DFT results

| Formula | Space group | Functional | Result |
|---|---|---|---|
| Sr2MgAu7 | P-4m2 | r²SCAN | width of hyperbolic range 0.00 eV; mean interband ε2 from 800 to 2500 nm 31 |
| Y2Pd5Au | I4/mmm | r²SCAN | states at Fermi level with spin-orbit coupling 0.18 per eV per atom |